Simulation summary

Crystal & Case & Theory & Remark & Result \\
\hline
free-standing ZrO$_{2}$ slab (parent phase: polar orthorhombic Pca21, orientation: (111), cation layers: 3) & polarization along c, 1 F⁻ adsorbed on the positive surface and 1 O replaced by F on the negative surface per 46 Å² cell & LDA on r²SCAN+rVV10 geometries & not checked against measurements & surface energy (mean of both faces, relative to the crystal and free HF and H2O at 0 K) 0.96 J/m2; energy relative to the bulk monoclinic (P21/c) phase and free HF and H2O at 0 K 497.0 meV per cation; energy of the crystal that it was cut from relative to the bulk monoclinic (P21/c) phase 40.1 meV per cation; energy change from the bare film (per pair of charges put on the faces, taking up HF and giving off H2O, negative if favorable) -2.863 eV; vacuum level at the polarization's positive face minus that at its negative face 0.29 eV \\
unsupported (011) nanosheet comprising 8 cationic layers of m-Hf$_{0.5}$Zr$_{0.5}$O$_{2}$ (P21/c) & layered Hf/Zr ordering, 4 adsorbed H$_{2}$O per face, 38 Å² surface cell & LDA on r²SCAN+rVV10 geometries & the same calculation in r2SCAN+rVV10 missed its lab check & surface energy (mean of both faces, relative to the crystal and free H2O at 0 K) -1.01 J/m2; energy change from the bare film (per H2O taken up, negative if favorable) -1.621 eV \\
unsupported (100) nanosheet comprising 8 cationic layers of m-HfO$_{2}$ (P21/c) & bare surfaces & PBEsol on r²SCAN+rVV10 geometries & not checked against measurements & surface energy (mean of both faces) 1.81 J/m2; energy relative to the bulk monoclinic (P21/c) phase 385.1 meV per cation; magnitude of the difference between its faces' vacuum levels 0.00 eV \\